[HSE06 hybrid DFT] calcium zirconium phosphate (No. 148): calculated energy band gap = 6.20 eV
[HSE06 hybrid DFT] KAl2GeAs (P-3m1): calculated energy band gap = 0.65 eV
[HSE06 hybrid DFT] Tl2BaTe2 (R-3m): calculated energy band gap = 1.79 eV
[r2SCAN meta-GGA] Lu3O4F (No. 12): calculated energy band gap = 4.62 eV
[HSE06 hybrid DFT] Ag2ZnSnS4 (I-42m): calculated energy band gap = 1.34 eV
[DD-r2SCANH] Be2B2O5 (Pna21): calculated energy band gap = 12.05 eV
[GW (G₀W₀@r2SCAN)] Cs3GaO3 (cesium gallium oxide) (No. 14), start: r²SCAN: calculated energy band gap = 4.70 eV
[HSE06 hybrid DFT] Cs2MgSnTe4 (I-42m): calculated energy band gap = 1.84 eV